First-principles data

Within PBEsol+U, Cd2PbO4 in C2/m (remark: doubtful: the gap is so narrow that the bands may be inverted) is found to have a hole effective mass (harmonic mean over directions) of 1.172 m0.
Within DFT (PBEsol), InGa3As2P2 in Amm2 is found to have a lowest zone-center optical phonon frequency (negative if imaginary) of 46.77 cm-1, a κl,avg (300 K) of 22.66 W/mK and a directionally averaged lattice thermal conductivity at room temperature without isotope scattering of 22.95 W/mK.
stannite copper zinc germanium sulfide in I-42m (uniaxially strained by +2.4% along [001]) was studied in WC, where its computed energy band gap equals 0.41 eV. In experiments on unstrained Cu2ZnGeS4 (stannite, I-42m), the band gap is 2.25 eV (300 K, direct).
rhombohedral CaHfN2 in R-3m was studied in DFT (r2SCAN), where its bulk modulus B0 equals 184 GPa.
Within MACE-MPA-0 (machine-learned potential), rhombohedral Mg5Se3Te2 in R3m is found to have a Hill shear modulus of 15.37 GPa, an E_Hill of 41.33 GPa, an elastic stiffness coefficient c11 of 68.75 GPa, an elastic stiffness coefficient c12 of 32.64 GPa, an elastic stiffness coefficient c13 of 29.97 GPa and an elastic stiffness coefficient c33 of 77.13 GPa.
Within rSCAN, orthorhombic Ga3Al3P4As2 in Pmm2 (remark: doubtful: it includes the strain energy of another functional's geometry) is found to have a formation enthalpy of -0.61 eV/atom.
trigonal SiGe4C in P3m1 was studied in HSEsol (remark: without LO-TO splitting), where its highest-frequency Γ mode without LO–TO splitting equals 671 cm-1.
Within hybrid DFT (HSE06), tetragonal Mg2CoPtCu4 in I4/mmm (remark: not the ground state) is found to have a computed energy band gap of 0.00 eV.